crystal, symmetry, functional, remark, polycrystalline shear wave velocity [km s⁻¹], elastic-constant Debye temperature T_D [K]
Ta2NbOs3Rh6, C2/m, PET-OMAD-S (machine-learned potential), -, 3.185, 433.9
orthorhombic B₄PAs₂Sb, No. 25, DFT (PBEsol), -, 4.856, 658.4
monoclinic Mg₆SSe₂Te₃, No. 6, DFT (PBEsol), -, 1.971, 215.4
tetragonal Ga₄AlSb₅, No. 82, DFT-LDA, -, 2.502, 272.7
orthorhombic Cs₄Ag₂CuAuTe₄, No. 44, MACE-MPA-0 (machine-learned potential), -, 1.520, 150.0
GaAl2BN4, I-4, DFT (PBEsol), -, 5.846, 915.1
monoclinic LaY₃Se₈, No. 8, DFT (PBEsol), -, 1.919, 215.4
tetragonal MoRhAl, No. 107, DFT (PBEsol), -, 3.662, 503.3
K2CaTiS4, P2/m, DFT (PBEsol), -, 3.323, 386.7
SrCa3N2Br2, Pm, PET-OMAD-S (machine-learned potential), -, 3.008, 360.8
LiTlMoF6, P312, DFT (PBEsol), -, 1.293, 170.4
rhombohedral CoPtH₆, No. 148, DFT (PBEsol), -, 1.735, 310.1
monoclinic MoWSe₆, No. 12, PET-OMAD-S (machine-learned potential), -, 2.498, 296.5
monoclinic Zn₃CdSSe₂Te, No. 6, Stillinger-Weber (force field), -, 2.518, 287.6
Cr3FeAl4, P4/mmm, DFT (PBEsol), not the ground state, 4.257, 596.8
rhombohedral InGa₄P₂As₃, No. 160, DFT (PBEsol), -, 2.892, 338.0